Simulation summary

NiSiO₃ (nickel metasilicate) [C2/c]; optB88-vdW; largest atomic spin magnetic moment: 1.627 Bohr magnetons
Ag₈Cu [R-3], (0001) face, 13.8 Å thick layer; GGA-PBEsol; surface energy γ: 1.02 J m-2
Ca₂InLaSe₄ [P2/m]; WC; volume: 27.7 A^3/atom
Ca2Rh [I4/mcm], (101) surface, 11.5 Å film; r²SCAN; mean nearest-neighbour distance: 2.836 Å; film thickness (nucleus to nucleus): 10.08 Å; minimum interatomic distance: 2.687 Å
TiNb4WC4 [P-1], neutral Nb vacancy (site 2 of 2), 30-atom cell, from the pure elements; HSE (remark: doubtful: it includes the strain energy of another functional's geometry); formation enthalpy: 4.62 eV
GaHf₂N [R-3m]; HSE; calculated bandgap energy: 0.00 eV
Au₂BaGaSi [Cmme], point defect Ag_Au (4-fold site), 1 of 12 replaced; HSE; energy of substitution: 0.45 eV
Ge₃MoSi₃W₂ [Cm], point defect V_Ge⁰ (next to 2 Ge, 2 Mo, 3 Si and 3 W), 27-atom supercell, referenced to the pure elements; r²SCAN+rVV10 (remark: doubtful: it includes the strain energy of another functional's geometry); formation enthalpy: 2.00 eV